DFT results

Within r²SCAN, a Ga atom (bonded to 4 O and 1 H; to 5 O without the defect; 2.02 Å from the defect) at an O vacancy with one H 3.1 Å away (charge -1; as H on metal; the missing O was bonded to 1 In, 1 Ga and 2 Zn; the metals nearest to the vacant site are In at 1.7 Å, In at 2.1 Å, Zn at 2.2 Å, Ga at 2.7 Å and Zn at 3.2 Å) in amorphous In-Ga-Zn-O (In:Ga:Zn = 1:1:2) (remark: not checked against measurements; a learned potential made the glass; metals trap two of the electrons, and in HSE06 such forms are almost never as stable as charge +1; includes a lasting rearrangement of the glass; without the cell's charged background, about 0.2 eV higher per unit of positive charge; with the core hole its sign may differ) is found to have an initial-state Ga 1s binding energy relative to the average for gallium in the defect-free film of -0.04 eV and an initial-state Ga 1s core-level shift (CLS) from the same atom's binding energy in the pristine structure of 0.33 eV.
Ta on Sn's site next to Zn on Sn's site in rutile SnO2 in P42/mnm (charge +1, spin 1, about C1 symmetry, nucleus: Sn with 6 O at 2.01 to 2.15 Å, 2.15 Å from the atom with the most spin, mean of 2 alike) was studied in r2SCAN on HSE06 geometries, where its ∫(ρ↑ − ρ↓) dV over the atom's Voronoi cell equals -0.007 electrons.